benzotriazole adsorbed on amorphous SiO2 with 4.1 F per nm² (undissociated, 0.69 molecules/nm²) was studied in RPBE-D3//r2SCAN+rVV10 (remark: not checked against measurements; one small patch, and a learned potential made the glass; the surface is metastable, as it has a lower form), where its binding energy to the surface (negative if bound) equals -0.71 eV.
Within HSE06 on r2SCAN geometries, an O atom (bonded to 2 In and 1 Zn; to 3 In without the defect; 2.59 Å from the defect) at an O vacancy holding one H (charge +1; as H on metal; the missing O was bonded to 1 In and 2 Zn; nearest metals In at 1.9 Å, Zn at 2.2 Å, Zn at 2.3 Å, Zn at 3.3 Å and In at 4.1 Å) in amorphous InGaZnO4 of low density (5.24 g/cm³) (remark: such values missed their lab check; a learned potential made the glass; includes a lasting rearrangement of the glass) is found to have a ¹⁷O C_Q of 6.42 MHz.